Computed values

At the r2SCAN level, the oxygen self-interstitial next to a tin dopant on a silicon site in alpha-quartz SiO₂ [P3₂21, trigonal] (minimum-energy configuration at every charge state) (remark: the supercell may bias an open shell's anisotropy; not checked against measurements) shows a slope of the formation energy with tensile biaxial strain in the (001) plane (charge +1, Fermi level at the valence band top) of -106 meV/%, a slope of the formation energy with tensile strain under uniaxial stress along [100] (charge +1, Fermi level at the valence band top, minimum over orientations) of -91 meV/% and a slope of the formation energy with tensile strain under uniaxial stress along [100] (charge +1, Fermi level at the valence band top, maximum over orientations) of 30 meV/%.

At the transition-state theory on RPBE//r²SCAN+rVV10 level, the reaction P(SiH3)3(g) + Cl* → P(SiH3)2* + SiH3Cl(g) (exchange with a surface group; the two bonds swap partners) at a surface Si atom on Cl-terminated Si(001)-(2×1) (simulation box cross-sectional area: 2.36 nm2) (remark: not checked against measurements) shows a log10 of the rate of crossing the barrier in s⁻¹ (from the gas at 1 Torr, per free site, 400 °C) of -24.0, a log10 of the rate of crossing the barrier in s⁻¹ (from the gas at 1 Torr, per free site, 600 °C) of -18.8, a log10 of the rate of crossing the barrier in s⁻¹ (from the gas at 1 Torr, per free site, 800 °C) of -15.4 and a log10 of the rate of crossing the barrier in s⁻¹ (from the gas at 1 Torr, per free site, 1000 °C) of -13.1.

At the r²SCAN+rVV10 level, a short-circuited capacitor of tetragonal P4mm PbTiO₃(001) with VN(001) electrodes (thickness 16 cation planes, terminations TiO₂ (bottom) and PbO (top), VN (rock salt) strained to fit the film, ideal abrupt interfaces, single domain) (remark: not checked against measurements; the electrode is strained by up to 5.3%; sensitive to spin; carriers spilled into the film in r2SCAN+rVV10, so barriers and fields reflect a pinned band edge, not the interface; electrons in the film probably pin an interface's barrier; sensitive to the k-mesh) shows a difference between the polarities in the two interfaces' mean electron barrier (polarized up minus down) of 0.16 eV.

According to rev-vdW-DF2, the reaction Ti(CH3)CpCl2* → TiCpCl2* + CH3* on Al-terminated Al3Ti(110) (remark: this method missed its lab check) has an activation barrier from the adsorbed reactant of 0.73 eV.

According to PBEsol, an interstitial molybdenum atom in GaP (ground-state configuration along the migration path) (remark: not checked against measurements) has a relaxation volume (charge 0) of 4.8 Å³.

According to BEEF-vdW on rev-vdW-DF2 geometries, an ordered monolayer of the phosphonic acid C11H23O3P (R-PO(OH)2 → RPO3H* + ½ H2, R = undec-10-enyl) on clean copper (100) surface (molecular coverage 5.26 nm⁻², 2 per periodic cell) (remark: not checked against measurements) has a work function of the uncoated surface of 4.73 eV.

According to ωB97M-V/SMD//B3LYP-D4, the Ge-Ge bond scission of the Ge model cluster Ge(GeH₃)₂(OH)-GeH₃ by H₃O⁺-mediated acid hydrolysis in water (3 more waters included explicitly, 1 mol dm⁻³ etchant, proceeds directly with no adduct) (remark: this method missed its lab check; probably too high, as the hydronium must stay beside the bond; ωB97M-V's barriers for Ge and SiGe are far above those from measured etch rates) has a Gibbs energy barrier at 25 °C (largest rise from the reactants or any minimum reached first) of 163.7 kJ/mol, a log10 of the Eyring rate per bond in s⁻¹ (25 °C, 1 mol/L of etchant) of -15.9 and a log10 of the second-order Eyring rate constant per bond in L mol⁻¹ s⁻¹ (25 °C, dilute limit) of -15.9.

At the RPBE on rescaled r²SCAN geometries level, interstitial O paired with Cl substituting for Mo in Mo [Im-3m, cubic] (108-site cell, 2.71 Å separation, no common host neighbours, O with 5 Mo neighbours) (remark: not checked against measurements; the interaction reaches far, so further shells and periodic images may matter) shows a binding energy (positive if they attract) of 1.314 eV.

According to LAK on r²SCAN geometries, a Ga atom (neighbours O at 1.81, 1.85 and 1.87 Å; H at 1.63 Å; nearest metal Ga at 3.00 Å; 1.63 Å from the defect) at an O vacancy holding two H (charge +2; as one H on metal and a hydroxyl; the missing O was bonded to 3 Ga and 1 Zn; nearest metals Ga at 1.8 Å, Ga at 2.0 Å, Ga at 2.4 Å, Zn at 2.7 Å and Ga at 3.5 Å) in amorphous In-Ga-Zn oxide (In:Ga:Zn = 1:4:1) (remark: such values missed their lab check; a learned potential made the glass) has a quadrupole coupling C_Q of ⁷¹Ga of -18.5 MHz and a field-gradient asymmetry η of 0.47.

At the HSE06 level, a substitutional scandium impurity in cubic diamond (C) (net magnetization 0 μB (q = +1), 1 μB (q = 0)) (remark: the spin is unsure; may be a broken-symmetry spin state; such energies were too low in their lab check) shows a vertical emission energy if radiative (electron capture at charge +1) of 4.38 eV, a vertical photoionization energy (electron release from charge 0) of 4.63 eV, a vertical emission energy if radiative (hole capture at charge 0) of 0.66 eV and a vertical photoionization energy (hole release from charge +1) of 0.91 eV.

At the r2SCAN level, interstitial C at the coincidence interface of C54 TiSi2(001) with N-terminated wurtzite AlN(000-1) (most stable interstitial site, one solute atom per 0.79 nm², matched at 4:9 surface cells, rotated by 0.1°, AlN strained by 2.5% and 1.9%, with a the shortest axis and c the longest) (remark: not checked against measurements; an idealized interface, with no sites tried inside the AlN) shows a segregation energy from an interstitial site in bulk TiSi2 (negative if bound) of -2.36 eV.

At the r2SCAN level, an In atom (bonded to 6 O; 3.72 Å from the defect) at interstitial H (charge -1; as a hydroxyl; nearest metals Zn at 2.6 Å, In at 2.8 Å, Ga at 2.8 Å, In at 2.8 Å and Zn at 2.9 Å) in In-Ga-Zn oxide (amorphous, 3:1:2 metal atomic ratio) (remark: not checked against measurements; a learned potential made the glass; it may ionize in a larger cell; metals trap two of the electrons, and in HSE06 such forms are almost never as stable as charge +1; without the cell's charged background, about 0.2 eV higher per unit of positive charge; with the core hole its sign may differ) shows an initial-state In 1s binding-energy shift (relative to its element's mean in the defect-free film) of -0.46 eV and an initial-state In 1s binding-energy shift (relative to the same atom without the defect) of 0.03 eV.